| Formula | System | Functional | Remark | Energy required for removal at the least strongly held site found, any ligands being taken from the surface [eV] |
|---|---|---|---|---|
| rearranged form of hydroxylated hexagonal La2O3(0001), with OH, after adsorbing 5.0 HCl per nm² | removal of one surface atom as H2O(g), 1.20 nm² cell | r2SCAN+rVV10 | not checked against measurements; a rebuilt layer, which a real surface needn't reach; an upper bound | 1.88 |
| Ge(100)-(2×1):H (one H on each dimer atom) after adsorbing 1.6 HF per nm² | removal of one surface atom as GeF2(g), surface unit cell of 1.28 nm² | rev-vdW-DF2//r2SCAN+rVV10 | not checked against measurements; a rebuilt layer, which a real surface needn't reach; an upper bound | 1.81 |
| initially bare Si0.5Ge0.5(100), with buckled dimers (p(2×2)), after adsorbing 13.1 Br per nm² | removal of one surface atom as GeBr4(g), 1.23 nm² cell | rev-vdW-DF2//r2SCAN+rVV10 | not checked against measurements; a rebuilt layer, which a real surface needn't reach; an upper bound; one random arrangement of the alloy | 2.39 |
| I adsorbed on clean Si(100)-p(2×2) with tilted dimers, 10.2 atoms/nm² | removal of one surface atom as SiI4(g), surface unit cell of 1.18 nm² | r2SCAN+rVV10 | not checked against measurements; a rebuilt layer, which a real surface needn't reach; an upper bound | 1.37 |
| β-Si3N4(10-10) surface bearing 4.5 NH2 and 4.5 NH per nm², with 3.0 HF per nm² adsorbed | removal of one surface atom as NH3(g), surface unit cell of 1.32 nm² | r2SCAN+rVV10 | not checked against measurements; an upper bound | 0.46 |
| HCl-exposed hydroxylated m-ZrO2(-111) (starting surface 4.5 bridging OH/nm², HCl uptake 0.8 per nm²) | removal of one surface atom as H2O(g), surface unit cell of 1.33 nm² | HSE06//r2SCAN+rVV10 | not checked against measurements; a rebuilt layer, which a real surface needn't reach; an upper bound | 1.04 |
| initially bare ZrN(100), after adsorbing 14.3 F per nm² | removal of one surface atom as ZrF4(g), 0.84 nm² cell | rev-vdW-DF2//r2SCAN+rVV10 | not checked against measurements; a rebuilt layer, which a real surface needn't reach; an upper bound; the slab may be too thin | 2.95 |
| monolayer-H-terminated 4H-SiC(000-1), one H per surface C atom, after adsorbing 12.2 O per nm² | removal of one surface atom as SiO(g), surface unit cell of 0.98 nm² | r2SCAN+rVV10 | not checked against measurements; a rebuilt layer, which a real surface needn't reach; an upper bound; on the hexagonally stacked one of this polytype's two terraces | 11.42 |
| initially bare tetragonal SrTiO3(001), SrO-ended, after adsorbing 5.0 HF per nm² | removal of one surface atom as SrF2(g), 1.21 nm² cell | rev-vdW-DF2//r2SCAN+rVV10 | not checked against measurements; a rebuilt layer, which a real surface needn't reach; an upper bound | 4.02 |
| diamond(100)-(2×1), with one H on each dimer atom, after replacing 4.0 H per nm² by Cl | removal of one surface atom as CCl(g), surface unit cell of 1.01 nm² | rev-vdW-DF2//r2SCAN+rVV10 | not checked against measurements; an upper bound | 9.27 |
| initially bare CoSi2(111), ending in a Si-Co-Si trilayer, after adsorbing 8.2 Br per nm² | removal of one surface atom as SiBr4(g), 1.10 nm² cell | RPBE//r2SCAN+rVV10 | not checked against measurements; an upper bound | 1.04 |
| AlN(0001) after 2.0 HCl per nm² adsorb on a surface having three Al–NH2 and one Al–NH3 per four top-layer Al atoms | removal of one surface atom as NH3(g), surface unit cell of 1.00 nm² | HSE06//r2SCAN+rVV10 | not checked against measurements; a rebuilt layer, which a real surface needn't reach; an upper bound; the polar slab has an unscreened field | 0.54 |
| initially bare Ag(111), after adsorbing 27.8 H per nm² | removal of one surface atom as Ag(g), 0.86 nm² cell | rev-vdW-DF2//r2SCAN+rVV10 | not checked against measurements; a rebuilt layer, which a real surface needn't reach; an upper bound | 3.33 |